DFT results

formula	case	method	remark	quadrupole coupling C_Q of ¹¹⁵In [MHz]	field-gradient asymmetry η
amorphous In2O3	In atom (bonded to 5 O; to 6 O without the defect; 2.59 Å from the defect) at an O vacancy (charge +2; the missing O was bonded to 4 In; nearest metals In at 2.5 Å, In at 2.6 Å, In at 2.6 Å, In at 2.8 Å and In at 3.3 Å)	r2SCAN	such values missed their lab check, which had only other elements; a learned potential made the glass	301	0.80